Calculated properties

Sc2Y4C3 in C2/m, monoclinic
functional: DFT (LDA)
density of states N(E) averaged over approximately EF ± 0.2 eV: 0.915 states/eV per atom

Mo2VNb in Fm-3m, cubic
functional: r²SCAN+rVV10
density of states N(E) averaged over approximately EF ± 0.2 eV: 0.649 states/eV per atom
mean Fermi speed: 6.874 10⁵ m/s

Cu2MgBa in R-3m, rhombohedral
functional: DFT-PBEsol
density of states N(E) averaged over approximately EF ± 0.2 eV: 0.568 states/eV per atom
mean Fermi speed: 5.067 10⁵ m/s
G_VRH: 16.16 GPa
E_VRH: 42.78 GPa
elastic stiffness c11: 78.44 GPa
elastic stiffness c12: 43.83 GPa

Sc2BiSe in R-3m, on the lattice of In2BiSe
functional: DFT-PBEsol
density of states N(E) averaged over approximately EF ± 0.2 eV: 0.638 states/eV per atom
mean Fermi speed: 3.595 10⁵ m/s

V3S4Se2 in P3m1, trigonal, lattice parameters set to Sn3S4Se2 values
functional: rVV10
density of states N(E) averaged over approximately EF ± 0.2 eV: 1.316 states/eV per atom
spin polarization P close to the Fermi level: 88.74 %
maximum local spin moment: 1.407 μB

AlMo2C in P63/mmc, hexagonal, lattice parameters set to Ta2AlC values
functional: AM05
density of states N(E) averaged over approximately EF ± 0.2 eV: 0.599 states/eV per atom

Cu3Ni2Sr in P6/mmm, hexagonal
functional: DFT (LDA)
remark: doubtful
density of states N(E) averaged over approximately EF ± 0.2 eV: 0.530 states/eV per atom

NiAs-type ScTe in P63/mmc, hexagonal, -1% (11-20) biaxial strain
functional: DFT-r2SCAN
density of states N(E) averaged over approximately EF ± 0.2 eV: 0.768 states/eV per atom
ΔE vs. the undeformed cell: 2.023 meV per atom
mean in-plane stress (negative in compression): -1.187 GPa

NiCoTaHf in Amm2, orthorhombic
functional: DFT-PBEsol
density of states N(E) averaged over approximately EF ± 0.2 eV: 0.509 states/eV per atom
mean Fermi speed: 3.205 10⁵ m/s
G_VRH: 71.03 GPa
E_VRH: 190.8 GPa
Poisson's ratio (Voigt–Reuss–Hill average): 0.343
longitudinal acoustic velocity (polycrystalline average): 4.706 km/s

GaPtLi in P63/mmc, hexagonal
functional: DFT-r2SCAN
density of states N(E) averaged over approximately EF ± 0.2 eV: 0.297 states/eV per atom

Sn7Ge in Cm, at 6 GPa
functional: SOGGA
density of states N(E) averaged over approximately EF ± 0.2 eV: 0.080 states/eV per atom

In2Se in P-3m1, trigonal, -1.5% (11-20) biaxial strain
functional: TM
density of states N(E) averaged over approximately EF ± 0.2 eV: 0.329 states/eV per atom
mean Fermi speed: 9.510 10⁵ m/s

NiRhSr in Imma, orthorhombic
functional: SCAN
density of states N(E) averaged over approximately EF ± 0.2 eV: 0.765 states/eV per atom

CuSr2 in I4/mcm, tetragonal
functional: DFT-HSE06
density of states N(E) averaged over approximately EF ± 0.2 eV: 0.699 states/eV per atom

TiTaNb2 in Pmmm, on the lattice of TiTaW2
functional: DFT (LDA)
density of states N(E) averaged over approximately EF ± 0.2 eV: 1.437 states/eV per atom
mean Fermi speed: 4.523 10⁵ m/s

HfNi2Ga in Fm-3m
functional: LDA+SOC
density of states N(E) averaged over approximately EF ± 0.2 eV: 0.694 states/eV per atom
mean Fermi speed: 3.491 10⁵ m/s

Al2RhNi in I-4m2, tetragonal
functional: r²SCAN+rVV10
density of states N(E) averaged over approximately EF ± 0.2 eV: 0.463 states/eV per atom
mean Fermi speed: 4.869 10⁵ m/s

ZnPt2Sc in I4/mmm, tetragonal
functional: HISS
density of states N(E) averaged over approximately EF ± 0.2 eV: 0.221 states/eV per atom
mean Fermi speed: 9.651 10⁵ m/s
G_VRH: 79.26 GPa
E_VRH: 206.7 GPa
elastic stiffness c11: 237.0 GPa
elastic stiffness c12: 150.1 GPa

η-Sn4Au in Ccce, orthorhombic
functional: BEEF-vdW
density of states N(E) averaged over approximately EF ± 0.2 eV: 0.504 states/eV per atom

AuSb in P21/m, monoclinic
functional: WC
density of states N(E) averaged over approximately EF ± 0.2 eV: 0.417 states/eV per atom
mean Fermi speed: 10.52 10⁵ m/s

NiCoLaP2 in I-4m2, tetragonal, +2% (001) biaxial strain
functional: DFT-r2SCAN
density of states N(E) averaged over approximately EF ± 0.2 eV: 0.421 states/eV per atom
spin polarization P close to the Fermi level: 4.74 %
maximum local spin moment: 1.313 μB
ΔE vs. the undeformed cell: 6.353 meV per atom
mean in-plane stress (negative in compression): 3.217 GPa

PdCoZr4 in P4/mmm, tetragonal, lattice parameters set to Ti4CoPd values
functional: DFT-PBEsol
density of states N(E) averaged over approximately EF ± 0.2 eV: 0.782 states/eV per atom

Mn3Ti2Y in P4/mmm, tetragonal
functional: DFT (LDA)
density of states N(E) averaged over approximately EF ± 0.2 eV: 1.057 states/eV per atom
spin polarization P close to the Fermi level: -51.28 %
maximum local spin moment: 1.288 μB

ZnCoZr in Cmcm, orthorhombic, ε_[001] = +0.8%, uniaxial
functional: DFT-PBEsol
density of states N(E) averaged over approximately EF ± 0.2 eV: 0.589 states/eV per atom
ΔE vs. the undeformed cell: 0.511 meV per atom
axial stress under uniaxial loading (tensile positive): 1.282 GPa

YLaSbN2 in I4mm, tetragonal
functional: vdW-DF2
density of states N(E) averaged over approximately EF ± 0.2 eV: 1.014 states/eV per atom

PdPtTiMg in F-43m, cubic
functional: r²SCAN+SOC
density of states N(E) averaged over approximately EF ± 0.2 eV: 0.719 states/eV per atom
mean Fermi speed: 3.769 10⁵ m/s

ZrHfCS in P63mc, hexagonal
functional: DFT-PBEsol
density of states N(E) averaged over approximately EF ± 0.2 eV: 0.193 states/eV per atom
G_VRH: 130.1 GPa
E_VRH: 316.4 GPa
elastic stiffness c11: 330.5 GPa
elastic stiffness c12: 98.71 GPa
elastic stiffness c13: 117.3 GPa

IrRh2Al4 in Cmmm
functional: mBEEF
density of states N(E) averaged over approximately EF ± 0.2 eV: 0.360 states/eV per atom

RhZr2Ge in P21/m, monoclinic
functional: DFT-PBEsol
density of states N(E) averaged over approximately EF ± 0.2 eV: 0.783 states/eV per atom
G_VRH: 53.16 GPa
E_VRH: 142.5 GPa
Poisson's ratio (Voigt–Reuss–Hill average): 0.340
longitudinal acoustic velocity (polycrystalline average): 5.213 km/s
polycrystalline shear wave velocity: 2.564 km/s

Al3Ni2 in P63/mmc, hexagonal
functional: DFT-r2SCAN
density of states N(E) averaged over approximately EF ± 0.2 eV: 0.439 states/eV per atom

GaInPSb in R3m, rhombohedral, ε_[0001] = +3.6%, uniaxial
functional: DFT-PBEsol
density of states N(E) averaged over approximately EF ± 0.2 eV: 0.116 states/eV per atom
ΔE vs. the undeformed cell: 9.969 meV per atom
axial stress under uniaxial loading (tensile positive): 3.172 GPa

ordered Ba0.75Ca0.25 in P-6m2, hexagonal
functional: vdW-DF3-opt1
density of states N(E) averaged over approximately EF ± 0.2 eV: 1.480 states/eV per atom